First-principles data

According to r²SCAN, an added Ta atom in divanadium nitride (#162) (in a V site, the original V pushed off it) has a q_Bader(Ta) of 0.93 e, a μ(Ta) of 0 μ_B, a defect relaxation volume of 17.7 Å3 and a d_min(Ta-N) of 2.07 Å.